Compound & Space group & System & Method & Remark & Result \\
\hline
Si–N bond cleavage by F⁻ in the silicon nitride cluster model SiF₃-NH₂ in aqueous solution & - & 3 additional explicit water molecules, 1 M etchant, associative mechanism & DLPNO-CCSD(T)/CBS//B3LYP-D4 plus ωB97M-V/SMD solvation & this method missed its lab check & Gibbs free energy of the product complex relative to the separated reactants at 25 °C -46.0 kJ mol⁻¹ \\
isolated Hf atom on substrate-free 1H-MoS₂ single layer with a through-thickness S divacancy, one S atom missing from each face at the same lateral site & - & transition-state structure for through-plane migration across the sheet & r²SCAN+rVV10 & - & distance from the sheet's mid-plane 0.01 Å; Bader charge on the Hf atom 1.35 e; m_Hirshfeld(Hf) 0.00 μ_B; total spin magnetic moment 0 μ_B; nearest-neighbour Hf–Mo distance 2.42 Å; nearest-neighbour Hf–S distance 2.68 Å \\
0.25 ML O(hcp)/Ru(0001)-(2×2) & - & Cl atom (bonded to Ta, and to Ru of the surface; one of 2 alike) of intact adsorbed TaCl5, adsorbed at a surface density of 0.99 × 10¹⁴ per cm² & r²SCAN ΔSCF on r²SCAN+rVV10 geometries & its lab check passed, but had no case like this & binding energy Eb of the chlorine 2p3/2 level with respect to the Fermi energy after calibration to one experimental line 198.80 eV \\
4H-SiC(0001), with one H on each top Si atom & - & reaction Si-H* + Ru(EtCp)2 → Si-Ru(EtCp)* + EtCpH (Ru(EtCp)2 = bis(ethylcyclopentadienyl)ruthenium), 0.98 nm² cell & r²SCAN+rVV10 & this method missed its lab check on barriers; a lower path may exist; crowded by its periodic images; on the hexagonally stacked one of this polytype's two terraces; the saddle covers only part of the step; the saddle may be that of another motion & ΔE‡ (from the adsorbed state) 3.37 eV \\
bond scission of adsorbed SiBrCH₃ that gives CH₃* and SiBr* on the Si-terminated (10-12) surface of TaSi₂ & - & - & rev-vdW-DF2 & this method missed its lab check; a lower path, on which other bonds change too, may exist & Ea from the adsorbed reactant 1.30 eV \\
W monovacancy in 2% biaxially tensile-strained freestanding single-layer 2H-WSe₂ & - & - & HSE06 & a charge is only barely stable & thermodynamically stable charge state with the Fermi level at mid-gap 0.00 e; largest stable q (signed) 1 e; lowest thermodynamically stable charge state -1 e \\
free-standing (111) slab of monoclinic (P21/c) ZrO₂ with 5 cation layers & - & after adsorption of 4 H₂O per 49 Å² on each of the two surfaces & r²SCAN+rVV10 & not checked against measurements & distance between cation planes 1 and 2, counting inward from the surface (average of top and bottom faces) 2.846 Å; distance between cation planes 2 and 3, counting inward from the surface (average of top and bottom faces) 2.845 Å \\
tetragonal (P42/nmc) ZrO₂:Al with Al at a cation-site fraction of 6.25% and compensating V_O at an O-site fraction of 1.56% & - & εxx = εyy = 0% referred to the polar phase's (111) plane, this phase's own lowest-energy orientation, one SQS realization, Zr₃₀Al₂O₆₃ & LDA & the same calculation in r2SCAN+rVV10 missed its lab check & one third of the trace of the static dielectric tensor at fixed strain 38.1; clamped out-of-plane static dielectric constant, with the fourfold axis tilted about 55° from the normal 36.6; smallest principal component of the clamped static dielectric tensor 21.2; middle eigenvalue of the static dielectric tensor at fixed strain 44.7; highest principal component of the static clamped-strain permittivity 48.5 \\
W (tungsten) & Im-3m, cubic & freestanding 2.24-nm-thick (110)-oriented thin film, 10-monolayer film, J ∥ [001], 300 K & PBEsol on rescaled r²SCAN geometries & not checked against measurements & ballistic conductance per unit width at E − EF = -0.2 eV 29.4 G₀/nm; ballistic conductance per unit width at E − EF = -0.1 eV 29.6 G₀/nm; ballistic conductance per unit width at E − EF = +0.1 eV 34.4 G₀/nm; ballistic conductance per unit width at E − EF = +0.2 eV 36.0 G₀/nm \\
reaction SiH2I2(g) → 1/2 Si(s) + 1/2 SiI4(g) + H2(g) & - & - & optB88-vdW//rev-vdW-DF2 & not checked against measurements & electronic energy change of the reaction, ΔE -0.10 eV; free energy of reaction, ΔGr, at 200 °C and a partial pressure of 1 bar for each gas -0.27 eV; free energy of reaction, ΔGr, at 300 °C and a partial pressure of 1 bar for each gas -0.30 eV; free energy of reaction, ΔGr, at 400 °C and a partial pressure of 1 bar for each gas -0.34 eV \\
wurtzite AlN with Sc on 50% of the cation sites & - & stress-free, one quasi-random Al24Sc24N48 cell & HSE06 & the same calculation in r2SCAN+rVV10 missed its lab check & square of the thickness-mode electromechanical coupling factor kt 44.7 % \\
(0001)-oriented β-Si₃N₄ covered by NH₂ and NH species at respective areal densities of 6.0 and 6.0 per nm² & - & etch step (*N)2(*NH)Si(SH) + H2O(g) → (*N)2Si(OH)(SH)···*NH2 (H2O adding across the Si-N back bond (to *NH)), periodic slab with a lateral area of 1.50 nm² & HSE06-D3(BJ)//r²SCAN+rVV10 & r2SCAN+rVV10 missed its lab check on barriers & intrinsic activation barrier (referenced to the adsorbed reactants) 1.88 eV; E(TS) − E(separated reactants) 1.48 eV; backward barrier 0.68 eV \\
Ca/Si co-doped rocksalt GaN with 8.33% Ca and 8.33% Si on the cation sites & - & unstressed, disorder represented by a single Ga₄₀Ca₄Si₄N₄₈ quasirandom cell & r²SCAN & the same calculation in HSE06 missed its lab check & calculated energy gap (counting any defect levels) 1.92 eV \\
Sn-substituted R3m InGaZnO₄ (Ga-site fraction 4%, dopant density 4.9×10²⁰ cm⁻³) & - & crystalline, separate Ga and Zn layers, periodic dopants (q = 0), undoped r2SCAN cell, w/o SOC & TASK on r²SCAN geometries & not checked against measurements & cell volume times rms matrix element of the dopant potential between conduction states separated by 0.50 Å⁻¹ and lying 0.80 eV from the band edge 230 eV Å³ \\
clean TiN (100) facet & - & bis(ethylcyclopentadienyl)ruthenium adsorbed on a full inhibitor layer of acetylacetone (enol) (bound by Hacac → C5H7O2* + ½ H2; 3.4 per nm²), lateral cell area: 1.78 nm² & transition-state theory on r²SCAN+rVV10 & not checked against measurements; its electronic state is in doubt; with estimated vibrations & log10 of the rate constant for non-dissociative desorption in s⁻¹ at 150 °C 12.2 \\
gaseous Ir(NMe2) & - & name: (dimethylamido)iridium & r²SCAN-D4//ωB97X-D3(BJ) & not checked against measurements; a ground state's spin is unsure & adiabatic IE 7.22 eV \\
gaseous Ru(CO)4(NH3)⁺ & - & doublet, cation of: amminetetracarbonylruthenium & ωB97X-D3(BJ) & - & net Hirshfeld charge on the Ru atom 0.31 e; least positive Hirshfeld partial charge among the CO ligands 0.08 e; maximum Hirshfeld ligand charge q_max(CO) 0.10 e; q_Hirshfeld(NH3) 0.32 e; Ru Hirshfeld spin population 0.68; minimum Hirshfeld spin population on a single CO ligand 0.06 \\
2H-tungsten disulfide & P6₃/mmc, hexagonal & Zr substitutional on W & HSE06 & - & upper limit of the stable charge-state range 0.00 e; lowest stable defect charge state -2 e \\
HfZrO4 & Cmmm & Fe on Hf's site & r²SCAN & - & μ_Fe in the PAW sphere at defect charge state q = 0 3.48 μ_B; μ_Fe in the PAW sphere at defect charge state q = -1 4.16 μ_B; μ_Fe in the PAW sphere at defect charge state q = -2 3.65 μ_B; μ_Fe in the PAW sphere at defect charge state q = -3 3.40 μ_B \\
free-standing (-111) slab of monoclinic (P21/c) HfO₂ with 5 cation layers & - & after adsorption of 1 HCl per 44 Å² on each of the two surfaces & r²SCAN+rVV10 & not checked against measurements & mean bond length in cation plane 1 from each surface, averaged over both sides 2.139 Å; mean bond length in cation plane 2 from each surface, averaged over both sides 2.126 Å; mean bond length in cation plane 3 from each surface, averaged over both sides 2.125 Å \\
CuCl₂(001) surface & - & reaction Cu* + 2 Cl* + THF(g) → Cu vacancy + CuCl2(THF)(g) at a top Cu atom (originally bonded to 4 Cl), lateral cell area of 1.67 nm² & RPBE//r²SCAN+rVV10 & not checked against measurements; a lower magnetic state may exist; its electronic state is in doubt & overall reaction energy, normalized per atom removed 0.91 eV \\
amorphous In-Ga-Zn oxide (In:Ga:Zn = 1:3:6) & - & O atom (neighbours Ga at 1.86 Å (which has 3 O), Zn at 1.89 Å (4 O), In at 2.11 Å (5 O); 2.93 Å from the defect) at an O vacancy (charge +1; the missing O was bonded to 1 Ga and 3 Zn; nearest metals Ga at 1.7 Å, Zn at 2.1 Å, Zn at 2.4 Å, Zn at 2.7 Å and Zn at 3.3 Å) & r²SCAN & not checked against measurements; a learned potential made the glass; this form is never the stable one in HSE06 & ¹⁷O Fermi contact term -68.5 MHz; principal value of A(¹⁷O) with the smallest magnitude -61.0 MHz; ¹⁷O hyperfine tensor eigenvalue of second-largest magnitude -61.6 MHz; ¹⁷O hyperfine coupling Azz (largest-magnitude principal value) -82.9 MHz \\
a-Ga₂O₃ & - & Ga atom (neighbours O at 1.84, 1.89, 1.91 and 1.94 Å; nearest metal Ga at 2.72 Å; 1.71 Å from the defect) at an O vacancy (charge +1; the missing O was bonded to 3 Ga; nearest metals Ga at 1.7 Å, Ga at 1.7 Å, Ga at 2.5 Å, Ga at 3.1 Å and Ga at 3.1 Å) & HSE06 on r²SCAN geometries & not checked against measurements; a learned potential made the glass; this method's Ga and In couplings were 30 to 70% too small in two measured radicals; the isotropic part lacks core polarization; this form is never the stable one in HSE06 & Ga-69 isotropic HFCC 820 MHz; smallest-magnitude principal value of the ⁶⁹Ga hyperfine tensor 779 MHz; principal ⁶⁹Ga hyperfine coupling constant of intermediate magnitude 785 MHz; largest-magnitude principal value of the ⁶⁹Ga hyperfine tensor 898 MHz \\
(2×1)-reconstructed Ge(100) surface with one OH/H pair on every dimer and all OH on the same side of the row & - & etch step (*Ge)2(*GeH)Ge(OH) + HCl(g) → (*Ge)2(*GeH)GeCl + H2O(g) (HCl replacing OH), at the Ge that starts bonded to O at 1.80, Ge at 2.44, Ge at 2.45 and Ge at 2.52 Å, whose 1.80 Å bond breaks, 1.28 nm² cell & HSE06-D3(BJ)//r²SCAN+rVV10 with a ωB97M-V cluster correction & r2SCAN+rVV10 missed its lab check on barriers; a higher saddle may lie on the way; the saddle covers only a later part of the step & barrier height above the first point on the reaction path 0.11 eV; E(TS) − E(separated reactants) -0.50 eV; max(E_later − E_earlier) over all pairs of states on the reaction pathway, desorption included 0.58 eV \\